DFT results

At the PBE0-D3(BJ)//ωB97X-D3(BJ) level, the gas-phase dissociative electron attachment e⁻ + InH2(iPr) → InH(iPr) + H⁻ (remark: not checked against measurements) shows a thermochemical threshold at 0 K of 2.24 eV.

At the PBE0-D3(BJ)//ωB97X-D3(BJ) level, the appearance of H⁺ from gaseous CH<sub>2</sub>FO under electron impact (co-products: HCOF + 2 e⁻) (parent molecule: fluoromethoxy radical) (remark: not checked against measurements) shows a thermochemical threshold at 0 K of 14.19 eV.

According to PBE0-D3(BJ)//ωB97X-D3(BJ), the gas-phase dissociative ionization e⁻ + HNEt2 → CH3CH2NHCH2CH2⁺ (rearranged) + H + 2 e⁻ (parent molecule: diethylamine) has a thermochemical threshold at 0 K of 8.95 eV.

According to r2SCAN-D4//ωB97X-D3(BJ), Br atom elimination from ZrClBr<sub>2</sub> upon gas-phase electron capture to leave the ZrClBr⁻ anion (remark: not checked against measurements; a ground state's spin is unsure) has a thermochemical threshold at 0 K of 3.26 eV.